Crystal & Space group & System & Functional & Remark & Result \\
\hline
MnP-type IrSi & - & - & DFT-HSE06 & - & average DOS within approximately ±0.2 eV of the Fermi level 0.256 states/eV per atom \\
Ag2Pd2SnSb & P4mm & - & DFT-HSE06 & without LO-TO splitting & highest-frequency Γ mode without LO–TO splitting 164 cm⁻¹ \\
SrPdCd4 & P-6m2 & fixed SrPdAg4 cell & HISS+SOC & - & calculated Eg 0.00 eV \\
Y3CuSnS7 & P63 & +2% biaxial strain in the (0001) plane & DFT-r2SCAN & - & static dielectric constant κ 16.1 \\